Ag2YAsO4 (P2/m) by r2SCAN -> mean Ag-site bond distance (CN = 6) 2.594 Å
Ag1 In1 Sc2 Se4 (No. 10) by r2SCAN -> mean Ag-site bond distance (CN = 6) 3.027 Å
Ag2 Ni1 O4 Pb1 (No. 10) by r2SCAN (remark: not the ground state) -> mean Ag-site bond distance (CN = 6) 2.813 Å